First-principles data

* tetragonal Al2CuNi3(110) surface (P4/mmm, No. 123), slab thickness = 8.2 Å: HSE electronic DOS in a window of about ±0.2 eV centered on the Fermi energy 0.391 states/eV per atom
* tetragonal Zn3AuPt2 (P4/mmm, No. 123): r²SCAN mean atomic volume 14.7 Å3/atom